DFT results

* gas-phase reaction Hf(CH3O)(MeCp)2(CH3) + SiH3NHSiH3 → Hf(N(SiH3)2)(CH3O)(MeCp)(CH3) + MeCpH, second reactant: a molecular model of an imide bridge; surface modeled: silicon nitride; MeCpH: 1-methylcyclopentadiene: r2SCAN-D4//ωB97X-D3(BJ) (remark: not checked against measurements) ΔH of reaction at 298 K 35.5 kJ/mol